Calculated properties

crystal  space group  case  functional  remark  result
Ag2 S1 Se2 Sn1  Cmc21  -  r²SCAN+rVV10  -  mean electron effective mass 0.08 electron masses
chalcopyrite CuBS2  -  -  r2SCAN  -  lattice thermal conductivity along a at 300 K by the Boltzmann equation in r2SCAN 10.99 W/(m K); lattice thermal conductivity along b at 300 K by the Boltzmann equation in r2SCAN 10.99 W/(m K); lattice thermal conductivity along c at 300 K by the Boltzmann equation in r2SCAN 12.80 W/(m K); free path beyond which half of the heat is carried at 300 K by the Boltzmann equation in r2SCAN 220.7 nm; mean lattice thermal conductivity with one isotope of each element at 300 K by the Boltzmann equation in r2SCAN 11.76 W/(m K); share of the heat-carrying phonons' scattering that is by four-phonon collisions at 300 K by the Boltzmann equation in r2SCAN 8.1 %
La1 Mn1 O6 Sb1 Sr1  Pc  -  Boltzmann equation in r²SCAN  -  share of the lattice thermal conductivity that is tunnelling between modes at 300 K by the Boltzmann equation in r2SCAN 11.29 %; mean width of the phonons, as a share of their frequency, in r2SCAN at 300 K 2.8 %
Ba1 O3 Zn2  Immm  -  r2SCAN  -  computed least direct gap 2.64 eV
Sn1 Sr2  Pnma  -  Boltzmann equation in r²SCAN  -  share of the lattice thermal conductivity that is tunnelling between modes at 300 K by the Boltzmann equation in r2SCAN 11.88 %; ratio of the best direction's lattice thermal conductivity to the worst's at 300 K by the Boltzmann equation in r2SCAN 1.06; lattice thermal conductivity in its worst direction at 300 K by the Boltzmann equation in r2SCAN 1.02 W/(m K); mean width of the phonons, as a share of their frequency, at 300 K by the Boltzmann equation in r2SCAN 2.04 %; mean lattice thermal conductivity at 300 K by the Boltzmann equation in r2SCAN 1.06 W/(m K); mean lattice thermal conductivity in r2SCAN at 300 K in grains of 20 nm 0.656 W/(m K)
Ag1 In3 Mg6  P21/m  -  r²SCAN+rVV10  -  ratio of the second-greatest to the greatest of the three principal plasma energies 0.89; share of sunlight that a flat surface absorbs 15 %; transmittance of daylight through a film 10 nm thick 17 %; plasmonic quality −ε1/ε2 at 633 nm 1.52; reflectance at 633 nm 84 %; contrast of the reflectance between polarisations at 633 nm 7 points
Ag1 I4 K5  I4/mmm  -  AMSET (r²SCAN's bands fitted to HSE06's, with spin-orbit coupling)  -  Seebeck coefficient with 10¹⁹ holes per cm³ at 300 K by AMSET 380 μV/K; rate at which polar phonons scatter holes in the pure crystal at 300 K 391.2 per ps; share of polar phonons in the pure crystal's scattering of holes at 300 K 91 %
(111)-oriented Mg2 O8 Ru3 surface  C2/m  -  r2SCAN  may be polar  surface energy 1.12 J/m²
Bi2 Ti3  R-3m  -  r2SCAN  -  density 8.65 g/cm³; energy above competing phases 20 meV/atom; cohesive energy 3.96 eV/atom; states at Fermi level 0.52 per eV per atom
Dy11 In9 Ni4  Cmmm  -  Meep, on r²SCAN  -  wire-grid extinction ratio at 193 nm 13.1 dB; wire-grid transmittance at 193 nm 27 %
Cd3 O2 S1  Cc  -  strained cells' levels (r²SCAN, without spin-orbit coupling)  -  electrons' deformation potential 2.1 eV
(20-25)-oriented Hf3 O1 surface  R-3c  -  PBEsol  -  work function 3.44 eV
La1 O6 Sc1 Te1  P-31c  -  Boltzmann equation in r²SCAN  -  share of the lattice thermal conductivity that is tunnelling between modes at 300 K by the Boltzmann equation in r2SCAN 5.24 %; ratio of the best direction's lattice thermal conductivity to the worst's at 300 K by the Boltzmann equation in r2SCAN 1.20; lattice thermal conductivity in its worst direction at 300 K by the Boltzmann equation in r2SCAN 5.15 W/(m K); mean width of the phonons, as a share of their frequency, in r2SCAN at 300 K 1.4 %; mean lattice thermal conductivity in r2SCAN at 300 K 5.82 W/(m K)
Ni2 P4 Sr1  Fddd  -  r²SCAN, with independent particles  -  film's extinction coefficient k at 193 nm 1.82; film's refractive index n at 193 nm 1.97
Ag3 Ti1  P4/nmm  -  G0W0@r²SCAN  -  lifetime of electrons at 2 eV by G0W0 5.1 fs; inelastic mean free path of electrons at 2 eV by G0W0 2.62 nm; inelastic mean free path of electrons at 5 eV by G0W0 1.2 nm; lifetime of holes at 2 eV by G0W0 5.3 fs; inelastic mean free path of holes at 2 eV by G0W0 3.4 nm
hexagonal FeInO3  -  -  r²SCAN+U, quasi-harmonic to first order  -  mean linear thermal expansion at 300 K by r2SCAN+U 5.8 10⁻⁶/K; mean linear thermal expansion from 300 to 1000 K by r2SCAN+U 7.2 10⁻⁶/K; mean Grüneisen parameter at 300 K by r2SCAN+U 1.17; thermal pressure coefficient at 300 K by r2SCAN+U 3.20 MPa/K; thermal expansion along a at 300 K by r2SCAN+U 6.4 10⁻⁶/K; thermal expansion along b at 300 K by r2SCAN+U 6.4 10⁻⁶/K
Ag2PSe4  I-42m  start: r²SCAN  G0W0@r²SCAN  -  lifetime of electrons at 2 eV by G0W0 8.4 fs; inelastic mean free path of electrons at 2 eV by G0W0 1.5 nm; lifetime of holes at 2 eV by G0W0 1.2 fs; inelastic mean free path of holes at 2 eV by G0W0 0.303 nm; inelastic mean free path of electrons at 5 eV by G0W0 0.7 nm
As1 Dy4 S3  Pm-3m  -  r2SCAN  -  density 7.83 g/cm³; states at Fermi level 0.37 per eV per atom
(10-3)-oriented Fe4 Ga1 Mn1 surface  P-1  -  r2SCAN  -  surface energy 2.01 J/m²
Ni2B  Pnma  -  r2SCAN  -  net magnetic moment 0.00 μB per atom
γ-lithium aluminate  -  -  HSE06  -  computed band gap 6.55 eV
Hf1 Mn1 O6 Sr2  I4/m  -  r2SCAN  -  bulk modulus 183 GPa
CeV2O5  Cmcm  (041) surface  r2SCAN  -  surface energy 0.95 J/m²
(11-2)-oriented Gd2 O5 Zr1 surface  C2/c  -  r2SCAN  -  ionization potential 6.22 eV